Task: estimate the r2SCAN+rVV10 result for the band of the symmetric Hf-Cl stretch of Cl bonded to Hf (mixed with the skeletal bend at Hf bonded to three Cl and three O; one mode per cell) at the reacting site after the step Ta-O-H* + HfCl4 → Ta-O-HfCl3* + HCl (earlier: TaCl5 binds at O-H and loses Cl as HCl, then H2O replaces the grafted group's Cl with OH, releasing HCl (four times)) on hydroxylated (101) face of α-cristobalite SiO$_{2}$ with 4.9 OH nm⁻² present as single silanols (cell covering 1.6 square nanometres) (remark: such values missed their lab check in r2SCAN+rVV10; the product may have lower forms; less sure, as it couples to atoms that were held).
Answer: harmonic wavenumber 336 1/cm and harmonic wavenumber after deuteration (H → D) 335 1/cm